Q: What does transition-state theory on ωB97M-V//r²SCAN+rVV10 give for the reaction [C2H3O2]* + Hf(MeCp)2Me2 → Me* + [C2H3O2]Hf(MeCp)2Me (Hf(MeCp)2Me2 = dimethylbis(methylcyclopentadienyl)hafnium) at a full inhibitor layer of acetic acid (bound by AcOH + OH* → C2H3O2* + H2O; 3.4 per nm²) on OH-terminated amorphous SiO₂ (4.1 OH nm⁻²) (supercell area 1.45 nm², p_gas = 10 Pa) (remark: not checked against measurements; one patch of a glass that a learned potential made; the separated products may be too high; the slab has a lower form; with estimated vibrations)?
A: The Arrhenius activation energy for desorption of the gaseous product at 250 °C is 1.14 eV and the decadic logarithm of the rate constant for release of the gaseous product from the surface in s⁻¹ at 250 °C is 7.9.

Task: estimate the rev-vdW-DF2 result for the surface reaction CH₃C(CH)CC(CH)CH₃_ads → CH₃C(C)CC(CH)CH₃_ads + H_ads on single-crystal Ru(101̄1).
Answer: breaking C-H bond distance at the TS 1.66 Å, modulus of the imaginary harmonic frequency of the transition structure on a rigid slab 830 1/cm, Q_ads^TS (Bader, net) -1.05 e and ZPE correction to the forward barrier -0.17 eV

Task: estimate the ωB97M-V//ωB97X-D3(BJ) result for gaseous Mo(tBu)F4 (name: (tert-butyl)tetrafluoromolybdenum) (remark: not checked against measurements).
Answer: electron affinity E(optimized neutral) − E(optimized anion) 2.79 eV

Task: estimate the r²SCAN result for Al-terminated P6322 Al₅W(0001) with a flat, clean surface (1×1 surface unit cell).
Answer: top interlayer relaxation Δd12 (negative = contraction) 4.1 %

Q: What does r²SCAN give for Mg-site B next to an O-site vacancy (BMg–VO) in rock-salt magnesium oxide (charge-state-specific ground-state geometry) (remark: not checked against measurements)?
A: The triple donor level (+3/+2) above Ev is 1.95 eV, the dε(+3/+2)/dP, referenced to the VBM is -28 meV/GPa and the pressure derivative of the (+3/+2) level depth below the conduction-band minimum is 89 meV/GPa.

Task: estimate the r²SCAN result for an O atom (bonded to 1 In, 1 Ga and 2 Zn; 2.56 Å from the defect) at an O vacancy (charge +2; the missing O was bonded to 1 In and 2 Zn; nearest metals Zn at 1.9 Å, Zn at 2.3 Å, In at 2.4 Å, Zn at 3.3 Å and In at 3.3 Å) in amorphous InGaZnO4 (cooled at 270 K/ps) (remark: not checked against measurements; a learned potential made the glass; without the cell's charged background, about 0.2 eV higher per unit of positive charge; with the core hole its sign may differ).
Answer: initial-state O 1s binding energy relative to the average for oxygen in the defect-free film 0.40 eV and initial-state O 1s core-level binding energy shift relative to the same atom in the defect-free structure 0.05 eV

Q: What does ωB97M-V//ωB97X-D3(BJ) give for the gas-phase unimolecular decomposition of the InF₃ cation to InF₂ + F⁺ (remark: not checked against measurements)?
A: The E_diss at 0 K is 8.85 eV.

Q: What does r²SCAN give for a Zn atom (neighbours O at 1.95, 1.98 and 1.99 Å; H at 1.64 Å; nearest metal Zn at 2.77 Å; 1.64 Å from the defect) at an O vacancy holding two H (charge 0; as two H on metals; the missing O was bonded to 1 In and 3 Zn; nearest metals Zn at 1.9 Å, Zn at 2.1 Å, Zn at 2.2 Å, In at 2.3 Å and Zn at 3.0 Å) in amorphous In-Zn oxide (In:Zn = 1:3) (remark: such values missed their lab check; a learned potential made the glass)?
A: The zinc-67 quadrupolar coupling C_Q is -14.0 MHz and the EFG asymmetry parameter η is 0.22.

Q: What does transition-state theory on HSE06-D3(BJ)//r²SCAN+rVV10 give for trichloro(cyclopentadienyl)hafnium adsorbed on OH-terminated amorphous TiO₂ (4.1 OH nm⁻²) (1.46 nm² of surface per supercell) (remark: not checked against measurements; one patch of a glass that a learned potential made)?
A: The Arrhenius parameter Ea of molecular desorption at 250 °C is 1.89 eV, the decadic logarithm of the molecular desorption rate constant in s⁻¹ at 150 °C is -3.3, the decadic logarithm of the molecular desorption rate constant in s⁻¹ at 250 °C is 1.0, the decadic logarithm of the molecular desorption rate constant in s⁻¹ at 350 °C is 3.9 and the decadic logarithm of the molecular desorption rate constant in s⁻¹ at 450 °C is 6.0.

Task: estimate the PBEsol result for C replacing Si at a (110) twin boundary in NiSi (MnP-type) (segregant areal density 1.47 nm^-2) (remark: not checked against measurements).
Answer: lowest segregation energy relative to the same kind of site in bulk NiSi (negative if bound) -0.40 eV

Q: What does optB88-vdW//rev-vdW-DF2 give for the reaction Mo(NH)Br* + H* → Mo(NH)* + HBr* on Mo/N-terminated β-Mo2N(001) (remark: this method puts whole depositions too far uphill; the program warned about an electronic state)?
A: The energy of reaction with all species adsorbed separately is 2.79 eV.

Task: estimate the HSE06 result for Al-site Fe (FeAl) in monoclinic ordered Ga₀.₁₂₅Al₀.₈₇₅N (Cm) (ordered alloy, Wyckoff position 2a, coordinated by 4 N at an average distance of 1.90 Å) (remark: less sure for a partly filled d or f shell; the host's gap may be too narrow; this method missed its lab check).
Answer: donor level (+1/0) above Ev 0.34 eV, donor level (+1/0) below Ec 4.89 eV, acceptor level (0/-1) above Ev 3.25 eV and acceptor level (0/-1) below Ec 1.98 eV